DFT results

We ran DFT (PBEsol) on Ca3YNP2 in Immm and found that its shear modulus (VRH average) is 50.37 GPa, its modulus of elasticity (Hill average) is 122.8 GPa, its VRH Poisson's ratio is 0.219, its vL (polycrystal) is 6.695 km s⁻¹ and its S-wave velocity of the polycrystalline material is 4.018 km s⁻¹.
We ran PET-MAD-S 1.6 (machine-learned potential) on AgCu5 in P-62m and found that its shear modulus (VRH average) is 43.04 GPa, its modulus of elasticity (Hill average) is 116.1 GPa, its elastic stiffness c11 is 185.7 GPa, its elastic stiffness c12 is 106.4 GPa, its elastic stiffness c13 is 86.17 GPa and its elastic stiffness c33 is 220.2 GPa.
We ran DFT (PBEsol) on Rb2NaMnH6 in P-3m1 and found that its shear modulus (VRH average) is 8.34 GPa, its modulus of elasticity (Hill average) is 20.55 GPa, its elastic stiffness c11 is 27.88 GPa, its elastic stiffness c12 is 9.45 GPa, its elastic stiffness c13 is -0.60 GPa and its elastic stiffness c33 is 43.34 GPa.
We ran PET-OMAD-S (machine-learned potential) on tetragonal Ir4Rh4Zn4Al3Ge in P-42m and found that its shear modulus (VRH average) is 97.28 GPa, its modulus of elasticity (Hill average) is 252.6 GPa, its elastic stiffness c11 is 311.0 GPa, its elastic stiffness c12 is 156.2 GPa, its elastic stiffness c13 is 156.8 GPa and its elastic stiffness c33 is 315.4 GPa.